Simulation summary

We ran r2SCAN meta-GGA on CsRh₅ZnP₂ (P4/mmm) and found that its ΔH_f is -0.45 eV per atom. When HBr₂ (P2₁/c) is calculated with r2SCAN+rVV10, the computed band gap is 2.20 eV. When MgNbAu₂ (Fm-3m) is calculated with r2SCAN meta-GGA, the ΔH_f is -0.21 eV per atom. We ran r2SCAN meta-GGA on Li₂NiSb (F-43m) and found that its magnetic moment per atom is 0.00 Bohr magnetons per atom.